GaN (P63mc), ordered alloy with In on 1 of 4 Ga sites, wurtzite structure, neutral Ga3InN4 cell of symmetry P3m1, In fills whole (0001) planes, in tension along [0001], other stresses relaxed
functional: r2SCAN
remark: on a k-mesh that may miss the band edges
calculated band gap (from the highest filled to the lowest empty level, so zero if the guest adds carriers, at 17.5% tensile strain): 0.00 eV

IrAl (Pm-3m), interstitial Ir
functional: r2SCAN
remark: not checked against measurements
migration volume: 0.8 Å³
Vineyard attempt frequency: 0.77 THz
magnitude of the saddle's imaginary frequency: 1.2 THz

F_O in a-InGaZnO4
functional: DD-PBE0
remark: a learned potential made the glass; not checked against measurements; some sites trap no further electrons; some of its traps are shallow in r2SCAN, and may ionise in a larger cell
standard deviation over sites of the transition level (+1/-1): 0.39 eV

H-passivated Si(110), reaction BH3(g) + H* → BH2* + H2(g) (exchange with a surface group; the two bonds swap partners) at a surface Si atom, 1.25 nm² cell
functional: ωB97M-V//r²SCAN+rVV10
remark: not checked against measurements; a higher saddle may lie on the way; no saddle was found
activation barrier (from the adsorbed state): 0.84 eV

a 5-atom Mo cluster on TiN(111), with a full layer of NH in the places of the next N, lowest flat-lying form
functional: r²SCAN+rVV10
remark: an idealized termination
shortest Mo-Mo distance within the cluster: 2.08 Å
shortest distance to a surface N atom: 2.02 Å
net Bader charge on the cluster: 2.50 e
net Hirshfeld spin moment on the cluster: 0.1 μB
adhesion energy against the free cluster frozen in this shape (positive if bound): 5.02 eV

the gas-phase dissociative electron attachment e⁻ + Hf(EtCp)(NMe2)2 → Hf(EtCp)(NMe2) + NMe2⁻
functional: r²SCAN-D4//ωB97X-D3(BJ)
remark: not checked against measurements
thermochemical threshold energy at 0 K: 3.54 eV

the aqueous cleavage of the Si-O bond of Si(OH)-O at a corner of the prism Si6O9, on the edge between its two triangles, whose other corners bear H (a cluster model of SiO2) by H3PO4, 3 further explicit waters, etchant at 1 mol/L, associative path
functional: r²SCAN-D4/SMD//B3LYP-D4
remark: this method missed its lab check
Gibbs energy of the reactant complex relative to the separated reactants (25 °C): 10.3 kJ/mol
Gibbs energy of the first transition state relative to the separated reactants (Si-O forms, 25 °C): 50.1 kJ/mol
Gibbs energy of the intermediate relative to the separated reactants (adduct, 25 °C): 37.4 kJ/mol
Gibbs energy of the second transition state relative to the separated reactants (Si-O breaks and 2 H transfers, 25 °C): 78.0 kJ/mol
Gibbs energy of the product complex relative to the separated reactants (25 °C): 14.5 kJ/mol

the aqueous equilibrium [Mo(H2O)6]³⁺ + NO3⁻ ⇌ [Mo(NO3)(H2O)5]²⁺ + H2O, ligand, in any protonation state: nitrate
functional: LC-ωPBE-D3(BJ)/SMD//B3LYP-D4 with no outer waters
remark: the same calculation in ωB97M-V/SMD missed its lab check; the method's mean absolute error on like measurements is 8.8 log units
log10 of the binding constant at 25 °C: 3.3

monolayer SnS in the SnS-type structure, at +2% strain along the zigzag axis with the other axis held, relaxed from a polar start
functional: r2SCAN
remark: not checked against measurements
2D stress along the armchair axis (positive if tensile): 0.31 N/m
2D stress along the zigzag axis (positive if tensile): 0.75 N/m

α-cristobalite SiO2(101) with 4.9 single Si-OH groups per nm², reaction O-Zr(NMe2)3* + H2O + H2O → O-Zr(NMe2)2(OH)* + HNMe2 + H2O (co-reactant's ligand exchange; following O-H* + Zr(NMe2)4 → O-Zr(NMe2)3* + HNMe2; the grafted Zr is bonded to one O and one OH of the surface), 1.63 nm² cell
functional: transition-state theory on ωB97M-V//r²SCAN+rVV10
remark: r2SCAN+rVV10 missed its lab check on barriers; a barrierless path may exist; the products lie above the transition state
log10 of the rate constant of crossing the barrier in s⁻¹ (from the adsorbed state, 100 °C): 9.3
log10 of the rate constant of crossing the barrier in s⁻¹ (from the adsorbed state, 200 °C): 9.9
log10 of the rate constant of crossing the barrier in s⁻¹ (from the adsorbed state, 300 °C): 10.3
log10 of the rate constant of crossing the barrier in s⁻¹ (from the adsorbed state, 400 °C): 10.6

gaseous SnH2(py)⁻, doublet, anion of: dihydrido(pyridine)tin
functional: ωB97X-D3(BJ)
Hirshfeld charge on the Sn atom: -0.08 e
Hirshfeld charge on each lone H on the central Sn: -0.18 e
Hirshfeld charge on the pyridine ligand: -0.56 e
Hirshfeld spin population on the Sn atom: 0.01
Hirshfeld spin population on each lone H on the central Sn: 0
Hirshfeld spin population on the pyridine ligand: 0.98

oxidation of the Si–Si bond in the silicon cluster model Si(SiH3)F2–SiH3 by aqueous peracetic acid, 3 further explicit waters, etchant at 1 mol/L, multistep oxidation
functional: B3LYP-D4/C-PCM
remark: this method missed its lab check
Gibbs energy rise at 25 °C (between the two points that set ωB97M-V's barrier): 43.1 kJ/mol

loss of one H atom from adsorbed CH2CCH to the Mo(111) surface, leaving CH2CC* and H*
functional: harmonic transition-state theory on r²SCAN+rVV10//rev-vdW-DF2
remark: the same calculation in rev-vdW-DF2 missed its lab check on barriers
log10 of the forward rate constant in s⁻¹ (200 °C): 8.6
log10 of the forward rate constant in s⁻¹ (300 °C): 9.4
log10 of the forward rate constant in s⁻¹ (400 °C): 10.1
log10 of the backward rate constant in s⁻¹ (300 °C, per site at unit coverages): 4.8

gas-phase reaction e + TeO2(OH) → TeO(OH) + O⁺ + 2e
functional: ωB97M-V//ωB97X-D3(BJ)
remark: not checked against measurements
thermochemical threshold energy at 0 K: 16.29 eV

reaction NH* + O* → OH* + N* on Ir(111)
functional: harmonic transition-state theory on rev-vdW-DF2
remark: this method missed its lab check on barriers
log10 of the forward rate constant in s⁻¹ (200 °C, per site at unit coverages): -2.1
log10 of the forward rate constant in s⁻¹ (300 °C, per site at unit coverages): 0.6
log10 of the forward rate constant in s⁻¹ (400 °C, per site at unit coverages): 2.5
log10 of the backward rate constant in s⁻¹ (300 °C, per site at unit coverages): 4.2

rutile TiO2 with 2 Ti replaced by Sc and 1 oxygen vacancy in a supercell of 8 formula units, lowest arrangement found, (001) film at -2% biaxial strain, space group Imm2, the ideal rutile cell's axes a ≤ b
functional: LDA
remark: not checked against measurements
lattice constant a: 4.506 Å
lattice constant b: 4.506 Å
lattice constant c: 3.069 Å
volume per formula unit: 31.11 Å³
largest deviation of a cell angle from 90°: 3.3 degrees

loss of one H atom from adsorbed N2H4 to the W(110) surface, leaving NH2NH* and H*
functional: rev-vdW-DF2
remark: this method missed its lab check
activation barrier from the adsorbed reactant: 0.58 eV
energy of the transition state relative to the gas-phase reactant: -1.26 eV

Si-Si bond scission by HF(aq) in Si(SiH3)(SnH3)(OH)-SiH3 (a molecular model of SiGeSn), 3 further explicit waters, etchant at 1 mol/L, associative path
functional: ωB97M-V/C-PCM//B3LYP-D4
remark: this method missed its lab check; the change with temperature is unreliable; a structure keeps a stray imaginary mode
log10 of the Eyring rate per bond in s⁻¹ (80 °C, 1 mol/L of etchant): -4.7

bare Cu(100) surface, ordered monolayer of the alkyne C6H10 (R-C≡CH → RCC* + ½ H2, R = butyl), 3.94 molecules per nm², 1 per cell
functional: optB88-vdW on rev-vdW-DF2 geometries
remark: not checked against measurements
reaction energy per molecule (from the uncoated surface and the gas, negative if favourable): -1.36 eV

Ti-alloyed polar Pca2₁ HfO2 with Ti on 9.38% of cation sites, stress-free, one quasi-random Hf29Ti3O64 cell, lowest unconstrained path found for polarization reversal in 32 formula units
functional: PBEsol
remark: not checked against measurements; the saddle is unconfirmed
switching barrier: 54.3 meV per formula unit

a-In-Zn-O (cation ratio In:Zn = 1:3), Zn atom (bonded to 4 O; 2.38 Å from the defect) at interstitial H (charge -1; as a hydroxyl; nearest metals Zn at 2.2 Å, Zn at 2.4 Å, Zn at 2.4 Å, In at 2.6 Å and Zn at 2.7 Å)
functional: r2SCAN
remark: such values missed their lab check; a learned potential made the glass; it may ionize in a larger cell; metals trap two of the electrons, and in HSE06 such forms are almost never as stable as charge +1; includes a lasting rearrangement of the glass
quadrupole coupling C_Q of ⁶⁷Zn: 15.8 MHz
field-gradient asymmetry η: 0.48

the gas-phase ion-pair formation e⁻ + CF3O → COF2⁺ + F⁻ + e⁻, parent molecule: trifluoromethoxy radical
functional: CCSD(T)//ωB97X-D3(BJ)
remark: not checked against measurements
thermochemical threshold energy at 0 K: 10.60 eV

CuAu-ordered GaAlAs2 (No. 115), Si replacing Al, an ordered alloy
functional: DD-RSH-CAM
remark: this method missed its lab check
highest stable charge: 1 e
lowest stable charge: 0.00 e

Mo(CO)2 adsorbed on Si-terminated hexagonal MoSi2(10-11)
functional: rev-vdW-DF2
remark: the surface itself rearranges
net Bader charge on the adsorbate: -0.08 e
work function change on adsorption (one adsorbate per 1.07 nm²): 0.21 eV
highest harmonic wavenumber of the adsorbate: 1942 cm-1